- IrH(PF₃)₄ + O₂ + H₂ thermal ALD of Ir on an Ir(111) substrate, reactants dosed in the order listed, doses: 10 Pa for 2 s then 100 Pa for 10 s then 100 Pa for 10 s, with 5 s purges: a mean-field microkinetic model on optB88-vdW//rev-vdW-DF2 (worse than guessing on published processes) (remark: this model missed its lab check; self-limited growth) net GPC (Ir, 100 °C) 1.5 atoms/nm²
- Fe–Pb pair (neutral atoms, isolated), lowest potential curve found, separated-atom asymptote set to zero: scalar-relativistic r2SCAN (remark: not checked against measurements; lacks spin-orbit coupling, which matters here) interaction energy ΔE_int at 1.6 Å 13.49 eV, interaction energy ΔE_int at 1.8 Å 4.554 eV, interaction energy ΔE_int at 2 Å 0.353 eV, interaction energy ΔE_int at 2.2 Å -1.379 eV, interaction energy ΔE_int at 2.4 Å -1.978 eV